Calculated properties

Calculations on B5PN2Sb2 (Imm2) with r²SCAN yield a D(E) averaged from about 0.2 eV below to about 0.2 eV above EF of 0.068 states/eV per atom.

With HSE06+D3(BJ), we obtain for tantalum trisulfide (Cmcm) a D(E) averaged from about 0.2 eV below to about 0.2 eV above EF of 0.199 states/eV per atom.

Calculations on TiRuFe2 (P4/mmm) with GGA-PBEsol (remark: not the ground state) yield a D(E) averaged from about 0.2 eV below to about 0.2 eV above EF of 1.238 states/eV per atom, an average electron speed at the Fermi level of 2.775 10⁵ m/s, a spin polarization ratio near the Fermi energy of -22.02 %, a maximum atom-resolved spin moment of 1.876 Bohr magnetons, a magneto-crystalline anisotropy energy per atom (positive values indicate an easy axis) of -0.155 meV atom⁻¹ and a magnetocrystalline anisotropy energy per unit volume (positive values favor an easy axis) of -1.980 MJ/m³.

Calculations on Co3Pd5 (P4/mmm) (+3% equibiaxial strain in (001)) with r²SCAN yield a D(E) averaged from about 0.2 eV below to about 0.2 eV above EF of 0.817 states/eV per atom, a spin polarization ratio near the Fermi energy of -69.34 %, a maximum atom-resolved spin moment of 2.259 Bohr magnetons, an orbital magnetic moment of the most magnetic element of 0.107 Bohr magnetons, a strain energy per atom of 14.33 meV atom⁻¹ and an average in-plane stress (tensile positive) of 4.742 GPa.

With r²SCAN, we obtain for NbPt (P2/m) a D(E) averaged from about 0.2 eV below to about 0.2 eV above EF of 0.530 states/eV per atom.

With LDA, we obtain for La2CuAu3Pb4 (P-4m2) (remark: doubtful) a D(E) averaged from about 0.2 eV below to about 0.2 eV above EF of 0.384 states/eV per atom.

With GGA-PBEsol, we obtain for TaRu (P4/mmm) (uniaxial strain ε = +1.5% along [001]) a D(E) averaged from about 0.2 eV below to about 0.2 eV above EF of 1.002 states/eV per atom, an average electron speed at the Fermi level of 5.020 10⁵ m/s, a strain energy per atom of 2.262 meV atom⁻¹ and a σ (uniaxial, tension positive) of 3.589 GPa.

With HSE, we obtain for Li7Cu (Fmmm) a D(E) averaged from about 0.2 eV below to about 0.2 eV above EF of 0.373 states/eV per atom.

With AM05, we obtain for SrCaFePbO6 (F-43m) a D(E) averaged from about 0.2 eV below to about 0.2 eV above EF of 0.385 states/eV per atom, a spin polarization ratio near the Fermi energy of -71.06 % and a maximum atom-resolved spin moment of 2.824 Bohr magnetons.

With GGA-PBEsol, we obtain for Ru3CoAl4 (Cmmm) a D(E) averaged from about 0.2 eV below to about 0.2 eV above EF of 0.707 states/eV per atom.

Calculations on Sr2Mo2CP2 (C2/m) (-1% equibiaxial strain in (100)) with GGA-PBEsol yield a D(E) averaged from about 0.2 eV below to about 0.2 eV above EF of 0.633 states/eV per atom, a strain energy per atom of 1.596 meV atom⁻¹ and an average in-plane stress (tensile positive) of -1.239 GPa.

Calculations on TiAgAl (P63/mmc) with optB88-vdW yield a D(E) averaged from about 0.2 eV below to about 0.2 eV above EF of 0.976 states/eV per atom, a VRH shear modulus G of 51.47 GPa, a Young's modulus E in the Hill approximation of 133.8 GPa, a c11 of 202.4 GPa, a c12 of 87.63 GPa and a c13 of 68.58 GPa.

With r²SCAN, we obtain for Ru2AgNiAl4 (P4mm) a D(E) averaged from about 0.2 eV below to about 0.2 eV above EF of 0.439 states/eV per atom.

With PBEsol+D3(BJ), we obtain for BaAsF (Cmcm) (remark: doubtful: the k-mesh, or the interpolation on it, may be too coarse) a D(E) averaged from about 0.2 eV below to about 0.2 eV above EF of 0.174 states/eV per atom.

Calculations on Ti6RuTeSe (P-6) with vdW-DF-cx yield a D(E) averaged from about 0.2 eV below to about 0.2 eV above EF of 1.048 states/eV per atom.

Calculations on IrCu (Pm-3m) with optB86b-vdW yield a D(E) averaged from about 0.2 eV below to about 0.2 eV above EF of 1.587 states/eV per atom, an average electron speed at the Fermi level of 3.235 10⁵ m/s, a spin polarization ratio near the Fermi energy of -3.66 % and a maximum atom-resolved spin moment of 0.434 Bohr magnetons.

Calculations on TiCuAl (Imma) with LDA yield a D(E) averaged from about 0.2 eV below to about 0.2 eV above EF of 1.064 states/eV per atom, a spin polarization ratio near the Fermi energy of -13.01 % and a maximum atom-resolved spin moment of 0.479 Bohr magnetons.

Calculations on Co3PdGe4 (C2/m) with GGA-PBEsol yield a D(E) averaged from about 0.2 eV below to about 0.2 eV above EF of 0.630 states/eV per atom, a VRH shear modulus G of 70.65 GPa, a Young's modulus E in the Hill approximation of 185.5 GPa, a ν (Hill average) of 0.313, a longitudinal wave speed cL in a polycrystal of 5.435 km s⁻¹ and an aggregate shear-wave velocity VS of 2.835 km s⁻¹.

When unstrained CoO (NaCl type, Fm-3m) is measured, the ordered moment is 3.8 μB (for Co, extrapolated to 0 K). With SOGGA, we obtain for rock salt cobalt(II) oxide (Fm-3m) (-0.8% equibiaxial strain in (110)) (remark: not the ground state) a D(E) averaged from about 0.2 eV below to about 0.2 eV above EF of 1.929 states/eV per atom, an average electron speed at the Fermi level of 1.364 10⁵ m/s, a spin polarization ratio near the Fermi energy of -70.16 %, a maximum atom-resolved spin moment of 2.403 Bohr magnetons, a strain energy per atom of -0.756 meV atom⁻¹ and an average in-plane stress (tensile positive) of 1.044 GPa.

Calculations on W2MoGa2 (P4/mbm) with TPSS yield a D(E) averaged from about 0.2 eV below to about 0.2 eV above EF of 0.677 states/eV per atom.

With optPBE-vdW, we obtain for nickel monosilicide (Pmmn) (strained +5.4% in shear between [010] and [100]) a D(E) averaged from about 0.2 eV below to about 0.2 eV above EF of 0.321 states/eV per atom, an average electron speed at the Fermi level of 5.507 10⁵ m/s, a strain energy per atom of 11.48 meV atom⁻¹ and a shear stress of 5.702 GPa.

With LDA, we obtain for In2Te (Fmm2) a D(E) averaged from about 0.2 eV below to about 0.2 eV above EF of 0.361 states/eV per atom and an average electron speed at the Fermi level of 7.719 10⁵ m/s.

Calculations on MoC2 (P6/mmm) (using the MoB2 cell parameters) with N12-SX yield a D(E) averaged from about 0.2 eV below to about 0.2 eV above EF of 0.569 states/eV per atom and an average electron speed at the Fermi level of 7.786 10⁵ m/s.

Calculations on Nb2MoCu (P4/mmm) with OFR2 yield a D(E) averaged from about 0.2 eV below to about 0.2 eV above EF of 0.821 states/eV per atom and an average electron speed at the Fermi level of 3.511 10⁵ m/s.

Calculations on La2Pd2Cu (C2/m) (using the La2Au2Cu cell parameters) with r2SCAN+SOC yield a D(E) averaged from about 0.2 eV below to about 0.2 eV above EF of 0.676 states/eV per atom.

With rev-vdW-DF2, we obtain for Ga2B2N3P (R3m) a D(E) averaged from about 0.2 eV below to about 0.2 eV above EF of 0.173 states/eV per atom.

With HSE12s, we obtain for PuIr3B2 (P6/mmm) (+1.6% biaxial strain in the (0001) plane) a D(E) averaged from about 0.2 eV below to about 0.2 eV above EF of 0.281 states/eV per atom, a spin polarization ratio near the Fermi energy of 36.64 %, a maximum atom-resolved spin moment of 5.064 Bohr magnetons, a strain energy per atom of 11.67 meV atom⁻¹ and an average in-plane stress (tensile positive) of 8.471 GPa.

With r2SCAN+D3(BJ), we obtain for Cu2RhF6 (R-3) a D(E) averaged from about 0.2 eV below to about 0.2 eV above EF of 0.854 states/eV per atom, a spin polarization ratio near the Fermi energy of -100 % and a maximum atom-resolved spin moment of 0.416 Bohr magnetons.

Calculations on Nb2TaMo6 (C2/m) with AM05 yield a D(E) averaged from about 0.2 eV below to about 0.2 eV above EF of 0.501 states/eV per atom.

Calculations on CsLiIrCl6 (P312) with MVS yield a D(E) averaged from about 0.2 eV below to about 0.2 eV above EF of 0.656 states/eV per atom, a spin polarization ratio near the Fermi energy of -98.16 % and a maximum atom-resolved spin moment of 0.568 Bohr magnetons.

With HSE, we obtain for Mn3FeHg2Al2 (Fmmm) (using the Mn3FeZn2Al2 cell parameters) a D(E) averaged from about 0.2 eV below to about 0.2 eV above EF of 0.274 states/eV per atom, a spin polarization ratio near the Fermi energy of -9.10 % and a maximum atom-resolved spin moment of 4.126 Bohr magnetons.

Calculations on CoCu3Al6 (P3m1) (uniaxial strain ε = -1.5% along [1-100]) with TPSS yield a D(E) averaged from about 0.2 eV below to about 0.2 eV above EF of 0.193 states/eV per atom.